formula	functional	calculated smallest valence-to-conduction band gap at the same k-point [eV]
tetrarooseveltite (bismuth(III) arsenate)	HSE06@PBE	4.324